strained Si(001)-2x1:H (+1.5% in-plane, negative for compression), neutral Te atom on Si's site, surface supercell of 2.44 nm² by rev-vdW-DF2//r²SCAN+rVV10 (remark: r2SCAN+rVV10 missed its lab check; includes a rearrangement of the surface) => E(layer 3, under a dimer row) − E(layer 9) -0.17 eV